Calculated properties

1. non-crystalline Si3N4 with 4.3 surface NH2 and 4.3 surface NH per square nanometer, reaction N-[C4H8O]* + HfCp(NMe2)3 → N-Hf(C5H5)(NMe2)2* + [C4H8O]NMe2* (HfCp(NMe2)3 = (cyclopentadienyl)tris(dimethylamido)hafnium) at a full inhibitor layer of butanal (bound by butanal → C4H8O*; 0.9 per nm²), 1.16 nm² surface unit cell: r²SCAN+rVV10 (remark: not checked against measurements; a structure isn't fully relaxed; from a constrained structure, not a true saddle; its edge-sharing tetrahedra may be unusually reactive; one patch of a glass that a learned potential made; the slab has a lower form) transition-state energy relative to the separated reactants 4.48 eV, reaction barrier from the adsorbed state 5.66 eV
2. bare Ru(0001), reaction Ru(tmm)(CO)3 → Ru(tmm)(CO)3* (between the inhibitors; Ru(tmm)(CO)3 = tricarbonyl(trimethylenemethane)ruthenium) at a full inhibitor layer of 1,2,4-triazole (bound by triazole → C2H3N3*; 3.8 per nm²), less one molecule per cell,, 1.57 nm² cell: r²SCAN+rVV10 (remark: not checked against measurements; the inhibitors move aside, over an unknown barrier; the top may be a constrained point on the way into the layer) transition-state energy relative to the separated reactants -0.69 eV, reaction barrier from the adsorbed state 0.16 eV
3. amorphous SiO2 with 4.1 OH per nm², reaction O-[C4H12NSi]* + MoF6 → O-MoF5* + [C4H12NSi]F at a full inhibitor layer of bis(dimethylamino)dimethylsilane (bound by SiMe2(NMe2)2 + H* → SiC4H12N* + C2H7N; 2.1 per nm²), 1.45 nm² cell: HSE06-D3(BJ)//r²SCAN+rVV10 (remark: not checked against measurements; its electronic state is in doubt; one patch of a glass that a learned potential made; the slab has a lower form) transition-state energy relative to the separated reactants 1.79 eV, reaction barrier from the adsorbed state 2.30 eV, reaction energy to the fully separated products, referenced to the separated reactants 0.21 eV
4. a-Al2O3 slab with 7.2 surface OH per nm², reaction O-[C3H9Si]* + MoCp2H2 → O-MoH(C5H5)2* + [C3H9Si]H (MoCp2H2 = bis(cyclopentadienyl)dihydridomolybdenum) at a full inhibitor layer of (dimethylamino)trimethylsilane (bound by SiMe3(NMe2) + H* → SiC3H9* + C2H7N; 2.7 per nm²), less one molecule per cell,, 1.11 nm² surface unit cell: HSE06-D3(BJ)//r²SCAN+rVV10 (remark: not checked against measurements; from a constrained structure, not a true saddle; one patch of a glass that a learned potential made; the slab has a lower form) transition-state energy relative to the separated reactants 2.59 eV, reaction barrier from the adsorbed state 3.61 eV
5. amorphous HfO2 with 6.7 OH per nm², reaction O-H* + Ru(tmm)(CO)3 → O-Ru(CO)3(tmm·H)* (Ru(tmm)(CO)3 = tricarbonyl(trimethylenemethane)ruthenium) at a full inhibitor layer of (dimethylamino)trimethylsilane (bound by SiMe3(NMe2) + H* → SiC3H9* + C2H7N; 2.5 per nm²), less one molecule per cell,, 1.19 nm² cell: r²SCAN+rVV10 (remark: not checked against measurements; one patch of a glass that a learned potential made) transition-state energy relative to the separated reactants 1.08 eV, reaction barrier from the adsorbed state 1.86 eV, transition-state energy difference between the inhibited and uninhibited surfaces (inhibited − uninhibited, each at its best site) 0.78 eV, final-state energy with products adsorbed, relative to reactants at infinite separation -0.27 eV
6. bare tungsten(110), reaction HfCl4 → HfCl3* + Cl* at a full inhibitor layer of 2,2,6,6-tetramethyl-3,5-heptanedione (enol) (bound by Hthd → C11H19O2* + ½ H2; 1.3 per nm²), 1.48 nm² surface unit cell: rev-vdW-DF2//r²SCAN+rVV10 (remark: not checked against measurements; the top may be a constrained point on the way into the layer) transition-state energy relative to the separated reactants 0.35 eV, transition-state energy difference between the inhibited and uninhibited surfaces (inhibited − uninhibited, each at its best site) 2.97 eV